Calculated properties

Formula & Case & Theory & Remark & Thermodynamic transition level ε(+1/-1) relative to the valence band maximum of amorphous InGaZnO$_4$ [eV] & Trap depth below the conduction band of amorphous InGaZnO$_4$, +1/-1 transition [eV] & Thermodynamic transition level ε(+1/-1) relative to the valence band maximum of amorphous SiO$_2$ [eV] & Trap depth below the conduction band of amorphous SiO$_2$, +1/-1 transition [eV] \\
\hline
interstitial H near the interface of a-SiO$_2$ on a-InGaZnO$_4$ (interface model 2) & on the a-InGaZnO$_4$ side, 3.5 Å from interface 2, bonds: 1 O at charge +1, 1 Ga and 1 In at charge -1 & HSE06 & one site in one model; one charge is only metastable; not converged with the cell's size; its depth differs with its charge; this method missed its lab check & 3.68 & -1.05 & 4.42 & 3.05 \\